Q: What does r2SCAN+D3(BJ) give for ordered MgBr0.5I1.5 (Pm) (-1.5% strain applied along the [010] axis)?
A: The lowest Γ-point phonon frequency excluding acoustic modes (imaginary reported as negative) is 67.03 cm-1.

Task: estimate the PET-OMat-S (machine-learned potential) result for La2Pd2SiAs (P-6m2) (P = 2 GPa).
Answer: lowest Γ-point phonon frequency excluding acoustic modes (imaginary reported as negative) -36.30 cm-1